DFT results

* a-InGaZnO (In:Ga:Zn = 2:3:1) with one O atom replaced by F, O site, originally CN = 3 with r(O–Ga) = 1.84, 1.85 Å and r(O–In) = 2.16 Å: DD-PBE0 (remark: a learned potential made the glass; not checked against measurements; one site in one model) Fermi level, counted upwards from the conduction band minimum, at which the ion takes two electrons and parts into a neutral O vacancy and a distant ion (charge +1) 0.03 eV
* one F atom replacing one O atom in a-InGaZnO4, O site, original bond lengths Zn–O 1.97 Å, Ga–O 2.01 Å, In–O 2.11 and 2.54 Å: r²SCAN (remark: a learned potential made the glass; not checked against measurements; one site in one model) Fermi level, counted upwards from the conduction band minimum, at which the ion takes two electrons and parts into a neutral O vacancy and a distant ion (charge +1) 0.72 eV
* a-InGaZnO (In:Ga:Zn = 1:3:2) with one O atom replaced by F, on the oxygen site formerly bound to gallium at 1.79 Å, zinc at 1.94 and 2.10 Å and indium at 2.41 Å: DD-PBE0 (remark: a learned potential made the glass; not checked against measurements; one site in one model) Fermi level, counted upwards from the conduction band minimum, at which the ion takes two electrons and parts into a neutral O vacancy and a distant ion (charge +1) -0.50 eV
* F on O's site in amorphous In-Ga-Zn oxide (In:Ga:Zn = 1:3:6), at an O site originally bonded to Ga at 1.87 Å, Zn at 1.97 Å, Zn at 2.05 Å, Zn at 2.05 Å: r²SCAN (remark: a learned potential made the glass; not checked against measurements; one site in one model; includes a lasting rearrangement of the glass) Fermi level, counted upwards from the conduction band minimum, at which the ion takes two electrons and parts into a neutral O vacancy and a distant ion (charge +1) 0.69 eV
* Cl on O's site in amorphous In-Ga-Zn oxide (In:Ga:Zn = 4:1:1), at an O site originally bonded to Zn at 2.02 Å, In at 2.16 Å, In at 2.16 Å, In at 2.39 Å: DD-PBE0 (remark: a learned potential made the glass; not checked against measurements; one site in one model) Fermi level, counted upwards from the conduction band minimum, at which the ion takes two electrons and parts into a neutral O vacancy and a distant ion (charge +1) 0.38 eV
* F on O's site in amorphous In-Ga-Zn oxide (In:Ga:Zn = 1:4:1), at an O site originally bonded to Ga at 1.81 Å, Ga at 1.91 Å, In at 2.12 Å: HSE06 (relaxed in HSE06) (remark: a learned potential made the glass; not checked against measurements; one site in one model) Fermi level, counted upwards from the conduction band minimum, at which the ion takes two electrons and parts into a neutral O vacancy and a distant ion (charge +1) 0.59 eV
* one F atom replacing one O atom in amorphous In-Zn oxide (In:Zn atomic ratio 2:1), O site, d(O–In) = 2.11, 2.14, 2.16 Å and d(O–Zn) = 2.39 Å in the defect-free cell: r²SCAN (remark: a learned potential made the glass; not checked against measurements; one site in one model) Fermi level, counted upwards from the conduction band minimum, at which the ion takes two electrons and parts into a neutral O vacancy and a distant ion (charge +1) 1.50 eV
* one Cl atom replacing one O atom in amorphous In-Zn oxide (In:Zn atomic ratio 1:1), where the host O had one 1.93 Å bond to Zn and three bonds to In of 2.11, 2.13 and 2.62 Å: r²SCAN (remark: a learned potential made the glass; not checked against measurements; one site in one model; includes a lasting rearrangement of the glass) Fermi level, counted upwards from the conduction band minimum, at which the ion takes two electrons and parts into a neutral O vacancy and a distant ion (charge +1) 0.93 eV
* one Cl atom replacing one O atom in amorphous In-Zn oxide (In:Zn atomic ratio 1:2), O site, originally CN = 4 with r(Zn–O) = 1.96, 2.03 Å and r(In–O) = 2.06, 2.46 Å: r²SCAN (remark: a learned potential made the glass; not checked against measurements; one site in one model; includes a lasting rearrangement of the glass) Fermi level, counted upwards from the conduction band minimum, at which the ion takes two electrons and parts into a neutral O vacancy and a distant ion (charge +1) 0.76 eV
* a-InGaZnO (In:Ga:Zn = 5:1:6) with one O atom replaced by F, site: O, original coordination: 4 In (1.99, 2.19, 2.20, 2.24 Å): HISS (remark: a learned potential made the glass; not checked against measurements; one site in one model) Fermi level, counted upwards from the conduction band minimum, at which the ion takes two electrons and parts into a neutral O vacancy and a distant ion (charge +1) -0.23 eV